Simulation summary

Compound	System	Theory	Remark	Result
the gas-phase reaction InMe2(dmp) + NH3 → InMe2(NH2) + NMe2Pr	dmp: 3-dimethylaminopropyl	transition-state theory on PBE0-D3(BJ)	not checked against measurements; the barrier from the reactants' complex may be much higher	log10 of the rate per molecule in s⁻¹ at a co-reactant partial pressure of 100 Pa and 200 °C -9.3; log10 of the rate per molecule in s⁻¹ at a co-reactant partial pressure of 100 Pa and 300 °C -7.2; log10 of the rate per molecule in s⁻¹ at a co-reactant partial pressure of 100 Pa and 400 °C -5.8
AlCl3 adsorbate on Si(111) with a complete Si–CH3 termination layer	molecular adsorbate, areal density 0.87 nm⁻²	rev-vdW-DF2//r²SCAN+rVV10	not checked against measurements	E$_{ads}$ (vs. ½ Al$_{2}$Cl$_{6}$) 0.14 eV
two-atom system of uncharged Mg and Rb in free space	lowest electronic state found, spin-unrestricted	scalar-relativistic r²SCAN	-	2M_S at R = 3 Å 1; 2M_S at R = 3.25 Å 1; 2M_S at R = 3.5 Å 1
otherwise H-covered Si(001)-2×1	reaction Ge2H6(g) → GeH3* + GeH3* (dissociative adsorption; GeH3 goes to the Si atom and GeH3 to the P atom) at the two atoms of one dimer (bare Si and bare P), 2.36 nm² cell	HSE06-D3(BJ)//r²SCAN+rVV10	r2SCAN+rVV10 missed its lab check on barriers	activation energy with respect to the adsorbed reactant 0.69 eV; TS energy vs. separated reactants 0.06 eV; max(E$_{j}$ − E$_{i}$) over all states i and later states j of the reaction path 0.69 eV
gas-phase dissociative electron attachment e⁻ + AlH(vinyl) → Al(vinyl) + H⁻	-	CCSD(T)//ωB97X-D3(BJ)	not checked against measurements	0 K thermochemical threshold energy 1.21 eV
the gas-phase dissociation SiMe(OH)3⁺ → Si(OH)3 + CH3⁺	-	ωB97M-V//ωB97X-D3(BJ)	not checked against measurements	0 K dissociation energy 4.02 eV
gas-phase dissociation MoO(NMe2) → Mo(NMe2) + O	-	PBE0-D3(BJ)//ωB97X-D3(BJ)	not checked against measurements	bond dissociation energy at 0 K 6.45 eV
vacant O site in amorphous In–Ga–Zn oxide (In:Ga:Zn = 1:1:4)	156-atom sample no. 3	HISS	a learned potential made the glass; not checked against measurements	depth of the thermodynamic transition level ε(+2/0) below the CBM, using the most stable site for each charge 0.31 eV